First-principles data

1. Hf2AcN3 (P-3m1, #164): r2SCAN meta-GGA E_f -1.7 eV/atom
2. MgLiH3 (R3c, #161): r2SCAN meta-GGA E_f -0.3 eV/atom
3. Pb4GeTeS4 (R3m): r²SCAN+rVV10 E_f -0.5 eV/atom
4. MgV2O5 (Cmcm): r2SCAN meta-GGA E_f -2.7 eV/atom
5. B27-TiB: r2SCAN meta-GGA E_f -0.9 eV/atom; vs measured: formation enthalpy = -158.8 kJ/mol, or -0.8229 eV/atom (literature value)
6. CuNiSb2 (P-3m1, #164): r2SCAN meta-GGA E_f -0.1 eV/atom
7. IrMnO4 (Cmmm, #65): r²SCAN+rVV10 E_f -1.5 eV/atom
8. Sn2Cu5Te7 (C2, #5): r²SCAN+rVV10 E_f -0.2 eV/atom
9. RhAlZn3O6 (R3m, #160): r2SCAN meta-GGA E_f -1.8 eV/atom
10. Ag2MgGeSe4 (I-4): r²SCANh E_f -0.6 eV/atom
11. SrCuAsO4F (P2_12_12_1, #19): r²SCAN+U E_f -2.1 eV/atom
12. Zr11VO24 (P1): r2SCAN meta-GGA E_f -3.6 eV/atom